First-principles data

CdZnTe2 (100) (P-4m2) [zincblende (110)]/TlBiTe2 (10-14) (R-3m) by r2SCAN+rVV10 → ideal work of separation (W_sep) 0.47 J m⁻², shortest nearest-neighbour distance across the interface 2.91 Å, dipole-induced potential shift at the interface 0.49 eV
Se substituting for Si at the TiSi(101)/Si(001) interface, 1.69×10¹⁴ cm⁻² by r²SCAN (remark: a nearly equal site gives another shift; an idealized interface; this method failed its lab check) → energy change on moving the impurity from the main interface site to the Si site in the second atomic layer of TiSi 0.20 eV, substitutional impurity energy on the silicon site in the bulk region of TiSi, referenced to the principal interface site 0.61 eV
P4/nmm PrSF(001) on Pa-3 PtP2(100) by r2SCAN+rVV10 with HSE06 band edges (remark: 4f levels left out) → valence band offset of PrSF with respect to PtP2 -1.69 eV, conduction band offset of PrSF with respect to PtP2 -1.37 eV
crystalline Hf3ZrC4/amorphous ZrO2 stack, with 2 interfacial O atoms per nm² by r²SCAN (remark: a learned potential made the glass) → work function of the metal surface exposed by separating the interface 4.681 eV, work of separation with slabs frozen at the interface geometry 4.258 J m⁻²
I-43m Li3NbO4(100) on Fm-3m CaSe(100) by r2SCAN+rVV10 → ideal work of separation (W_sep) 0.52 J m⁻², shortest nearest-neighbour distance across the interface 2.47 Å, dipole-induced potential shift at the interface -0.68 eV
As2Te3 (001) (C2/m)/GaS (0001) (P63/mmc) heterointerface by r2SCAN+rVV10 with HSE06 band edges → valence band offset of As2Te3 with respect to GaS 1.21 eV, conduction band offset of As2Te3 with respect to GaS -0.40 eV
MoS2 monolayer supported on Ta (110) by r2SCAN+rVV10 (remark: the sheet didn't stay whole) → unrelaxed interfacial cleavage energy 2.520 J m⁻², height of the monolayer above the substrate surface 1.96 Å, WF of the contact 4.932 eV, change in vacuum level upon adsorption of the 2D material 0.017 eV
Tm contact on GaP (110) by r²SCAN → interface energy -2.66 J m⁻²